Calculated properties

Q: What does HSE06 give for Zn$_3$MgCd$_2$S$_6$ (Pm, no. 6) (remark: doubtful: it includes the strain energy of another functional's geometry)?
A: The ΔE$_{mix}$ vs. R3m CdZn$_2$S$_3$ and R3m CdMg$_2$S$_3$ is 2.654 meV/atom.

Q: What does r2SCAN give for the neutral point defect H$_\text{i}$ in Sn$_3$Mg$_4$Ge$_3$O$_{16}$ (P3m1, no. 156) (26-atom cell)?
A: The largest displacement magnitude among host-lattice atoms is 0.319 Å.